Simulation summary

(NO2)Zr6(SO4)5F15 (P1, No. 1), NM calculation by DFT (r2SCAN) -> computed band-gap energy 2.02 eV
CuMgCoO3 (P4/nmm, No. 129) by r2SCAN+U -> computed band-gap energy 0.00 eV
Sc2Se3 (Immm, No. 71) by r2SCAN+rVV10 -> computed band-gap energy 0.90 eV [experiment: Sc2Se3 (Fddd): band gap 2.13 eV]
Be3Al6GeSi2N12 (Pc, No. 7) by G0W0 with spin-orbit coupling -> computed band-gap energy 6.64 eV
NiCoScF7 (P21/c, No. 14) by r2SCAN+U -> computed band-gap energy 3.93 eV
SrP (P-62m) by hybrid DFT (HSE06) -> computed band-gap energy 1.14 eV
ScMgCBr (P63mc, No. 186) by DFT (r2SCAN) -> computed band-gap energy 2.35 eV
Fe2AlSe4 (P-3m1, No. 164) by DFT (r2SCAN) -> computed band-gap energy 0.00 eV